Calculated properties

## Li₂Zr₂TaN₅ [C2]
r2SCAN results
volume: 11 Å³ per atom

## CuCdSi₃As₅ [P6₃/mmc]
r2SCAN+rVV10 results
volume: 21 Å³ per atom

## KBiS [R-3m]
optB86b-vdW results
volume: 36 Å³ per atom

## V₃In₂Sn₅ [P-1]
r2SCAN results
volume: 22 Å³ per atom